Calculated properties

tetragonal Bi2UY (P4/mmm) was studied in LDA (remark: doubtful), where its enthalpy of mixing ΔH_mix from the Fm-3m end members UBi and YBi equals 7.449 meV/atom.